Computed values

HSE06 on r2SCAN geometries predicts that AlAs (F-43m) with Be on 6.25% of the Al sites (1.4×10²¹ cm⁻³) (periodic array of neutral dopants, at the undoped r2SCAN lattice, no spin-orbit coupling) (remark: this method missed its lab check) has a computed E_g(doped) − E_g(undoped), taken between host-like band edges of -0.046 eV.